[HSE06 on r2SCAN+rVV10 geometries] a free-standing (100) film of 6 cation layers cut from polar orthorhombic (Pca21) ZrO2, polar axis c, with 1 NH3 taken up on each face per 26 Å² cell (remark: not checked against measurements): specific surface energy (mean of both faces, relative to the crystal and free NH3 at 0 K) = 0.81 J/m^2, E − E_ref (ref.: bulk monoclinic P21/c with isolated NH₃ at 0 K) = 280.5 meV per cation, polymorph energy of the bulk from which the slab was cut, measured from the monoclinic (P21/c) bulk = 62.7 meV per cation, energy of adsorption on the initially bare film, per NH₃ (negative when energetically favoured) = -0.899 eV
[r2SCAN on r2SCAN+rVV10 geometries] free-standing (100) slab of tetragonal (P42/nmc) HfO₂ with 8 cation layers, indexed on a 3.6 × 3.6 × 5.2 Å cell, with 1 × (3 O replaced by 2 N) on each face per 37 Å² cell (remark: not checked against measurements; it may have no barrier to the lower form; only metastable): specific surface energy (mean of both faces, relative to the crystal and free NH3 and H2O at 0 K) = 3.59 J/m^2, E_form referenced to monoclinic P21/c bulk and free molecular NH₃ and H₂O at 0 K = 1177.6 meV per cation, size of the vacuum-level shift from one face to the other = 0.00 eV
[r2SCAN+rVV10] unsupported (100) nanosheet comprising 6 cationic layers of m-Hf₀.₅Zr₀.₅O₂ (P21/c), Hf and Zr in alternate planes, with 1 HF taken up on each face per 27 Å² cell (remark: not checked against measurements): specific surface energy (mean of both faces, relative to the crystal and free HF at 0 K) = 0.63 J/m^2, E − E_ref (ref.: bulk monoclinic P21/c with isolated HF at 0 K) = 180.5 meV per cation, energy of adsorption on the initially bare film, per HF (negative when energetically favoured) = -2.452 eV